| Crystal | Space group | Method | Result | lab value |
|---|---|---|---|---|
| Li5VOF5 | P4/mmm, #123 | r²SCAN+U | density 3.14 g/cm³; energy above competing phases 53 meV/atom | - |
| CuAl3 | P4/mmm, #123 | r²SCAN+rVV10 | density 4.13 g/cm³; energy above competing phases 57 meV/atom; cohesive energy 3.93 eV/atom; states at Fermi level 0.29 per eV per atom | - |
| RbBaAs | P-62m, #189 | r²SCAN+rVV10 | density 4.39 g/cm³; energy above competing phases 68 meV/atom; cohesive energy 2.97 eV/atom | - |
| Nb7Bi | Im-3m, #229 | r2SCAN | density 9.54 g/cm³; energy above competing phases 51 meV/atom; cohesive energy 5.89 eV/atom; states at Fermi level 0.70 per eV per atom | - |
| calcium triphosphide | P-1, #2 | r²SCAN+rVV10 | density 2.76 g/cm³; energy above competing phases -34 meV/atom; cohesive energy 3.98 eV/atom | - |
| phosphoryl nitride | P2221, #17 | r2SCAN | density 2.67 g/cm³; energy above competing phases 9 meV/atom; cohesive energy 4.95 eV/atom | - |
| Cr2TeO6 | P42/mnm | r²SCAN+U | density 5.79 g/cm³; energy above competing phases -124 meV/atom | - |
| Si2H(OH) | Cm | r²SCAN+rVV10 | density 1.67 g/cm³; energy above competing phases 334 meV/atom; cohesive energy 4.02 eV/atom | Si2H(OH) (phase not stated): density 1.32 g/cm³ (293 K) |